Computed values

[PET-OMAD-S+D3(BJ) (machine-learned potential)] Bi4Sb4Se3S3Te6 [Pm]: bulk modulus = 48 GPa